Computed values

Crystal, Space group, Case, Theory, Remark, Surface energy σ [J m⁻²], lab value
TiTaGe2Si2, C2, "(100) surface, 10.6 Å film", PBEsol, -, 1.93, -
ordered Ta0.5Nb0.5N(100) slab, Amm2, 4.4 Å thick, SCAN, doubtful: it includes the strain energy of another functional's geometry, 3.31, -
Ru2GeSi, Pmn21, "(010) surface, 11.7 Å film", PBEsol, -, 2.21, -
Al5P3N2(11-20) slab, R3m, 7.2 Å thick, PET-MAD-S 1.6 (machine-learned potential), -, 0.54, -
Cd2SeTe, P3m1, "(11-20) surface, 9.1 Å film", PBE, -, 0.17, -
FePd(10-10) slab, P63/mmc, 4.6 Å thick, SevenNet-0 (machine-learned potential), -, 1.40, -
ordered In0.25Ga0.25Al0.5P(010) slab, Cm, 9.8 Å thick, PET-OMat-S (machine-learned potential), -, 0.75, -
CaMnO3(100) slab, Pnma, 8.0 Å thick, MACE-MPA-0 (machine-learned potential), not the ground state, 0.94, -
Na2BrF(110) slab, P4/mmm, 8.4 Å thick, PBE, -, -0.04, -
tetragonal WSi2(001) slab, I4/mmm, 15.6 Å thick, PBEsol, -, 2.82, -
ordered Mg0.5Zn0.5O(11-20) slab, R3m, 4.8 Å thick, rigid-ion Morse (force field), -, 1.29, -
MgO(001) slab, Fm-3m, 4.2 Å thick, PBE, -, 0.88, "surface energy = 1.2 J/m² ((001) face, extrapolated to 0 K, cleavage or contact angle)"
Ta3CN2(010) slab, Amm2, 18.5 Å thick, PBEsol, doubtful: it includes the strain energy of another functional's geometry, 3.37, -
Cd3SSeTe, Cm, "(010) surface, 8.7 Å film", PBEsol, -, 0.31, -
Sc4O3Se2S(100) slab, C2, 8.8 Å thick, MACE-MPA-0 (machine-learned potential), "doubtful: the cells may differ in a second way, such as a distortion that only some of them made, so their differences needn't come from the stated change", 0.12, -
B19 WIr(100) slab, -, 8.9 Å thick, r²SCAN, -, 2.81, -
ordered Ge0.5Si0.5O2(001) slab, P21, 21.1 Å thick, PET-MAD-S 1.6 (machine-learned potential), -, 1.70, -
rock-salt RbCl, Fm-3m, "(001) surface, 6.5 Å film", r2SCAN+D3(BJ), doubtful: it includes the strain energy of another functional's geometry, 0.18, -
IrSbS(100) slab, Pmn21, 7.7 Å thick, LDA, -, 1.68, -
Mo3TlTe3(10-10) slab, P63/m, 8.2 Å thick, PET-OMAD-S (machine-learned potential), -, 0.10, -
Mo3CrN4(10-10) slab, P-3m1, 12.2 Å thick, r²SCAN, doubtful: it includes the strain energy of another functional's geometry, 2.25, -
ZnO, F-43m, "(110) surface, 8.2 Å film", PBE, -, 0.87, -
TiAg, P4/nmm, "(110) surface, 8.0 Å film", WC, doubtful: it includes the strain energy of another functional's geometry, 1.99, -
ordered Mg0.25Cd0.5Zn0.25Te(010) slab, Cm, 9.2 Å thick, MACE-MPA-0 (machine-learned potential), -, 0.19, -
wurtzite GaAs(11-20) slab, -, 6.1 Å thick, RPBE, doubtful: it includes the strain energy of another functional's geometry, 0.42, "GaAs (F-43m): surface energy = 0.76 J/m² ((110) face, fracture surface energy)"
BeCdSn2P4(100) slab, I-4, 5.7 Å thick, PBE+D3, doubtful: it includes the strain energy of another functional's geometry, 0.91, -
Sc2O3, C2/m, "(100) surface, 16.9 Å film", rigid-ion Morse (force field), -, 1.71, -
MnP-type PtGe(100) slab, -, 8.7 Å thick, PBE, -, 1.28, -
CuPt-ordered GaP0.5As0.5(11-20) slab, -, 5.8 Å thick, PBEsol, doubtful: it includes the strain energy of another functional's geometry, 0.80, -
Hf2Ti2NbN5(010) slab, Imm2, 4.4 Å thick, SevenNet-0 (machine-learned potential), -, 1.34, -
RhCo, R-3m, "(10-10) surface, 4.6 Å film", PBE, -, 2.15, -
TaW3Si8(010) slab, Cmmm, 7.9 Å thick, PET-MAD-S 1.6 (machine-learned potential), -, 2.11, -